Compound	Space group	Theory	Result
Ni3Si	I-4, #82	r2SCAN meta-GGA	average volume per atom 10.9 A^3/atom
monoclinic LiVO3	C2/c	r2SCAN meta-GGA	elongation of the Wulff shape 1.39; flatness of the minimum-surface-energy crystal shape 1.09; dominant facet family's share of the equilibrium crystal shape (ECS) area 68 %; mean surface energy of the equilibrium morphology 0.41 J/m²; E_f of a 5 nm nanoparticle -2.485 eV atom⁻¹; sphericity of the Wulff shape 0.849